DFT results

Task: estimate the r2SCAN molecular dynamics result for one impact of a neutral 8 eV He atom on bare (100) face of W (incident along the normal, on a line that passes 1.41 Å from W at the top and 1.74 Å from W at the top, slab at 0 K, depths below the host's highest atom, negative above it) (remark: one trajectory, not a mean).
Answer: shortest projectile–atom distance in the 0.7 fs snapshot 3.52 angstrom, shortest projectile–atom distance in the 4 fs snapshot 2.93 angstrom, shortest projectile–atom distance in the 7.3 fs snapshot 2.38 angstrom, shortest projectile–atom distance in the 10.8 fs snapshot 1.90 angstrom, shortest projectile–atom distance in the 14.6 fs snapshot 1.56 angstrom and shortest projectile–atom distance in the 19.7 fs snapshot 1.68 angstrom

Q: What does r2SCAN molecular dynamics give for one impact of a neutral 50 eV Ar atom on H-Si(100)(2×1) with one Si-H bond on each dimer atom (incident along the normal, on a line that passes 1.92 Å from Si 1.2 Å below the top and 0.14 Å from Si 2.5 Å below the top, slab at 0 K, depths below the host's highest atom, negative above it) (remark: one trajectory, not a mean)?
A: The shortest projectile–atom distance in the 0.8 fs snapshot is 3.02 angstrom, the shortest projectile–atom distance in the 5 fs snapshot is 2.80 angstrom, the shortest projectile–atom distance in the 9.2 fs snapshot is 2.74 angstrom, the shortest projectile–atom distance in the 13.4 fs snapshot is 2.77 angstrom, the shortest projectile–atom distance in the 17.7 fs snapshot is 2.36 angstrom and the shortest projectile–atom distance in the 22.1 fs snapshot is 1.95 angstrom.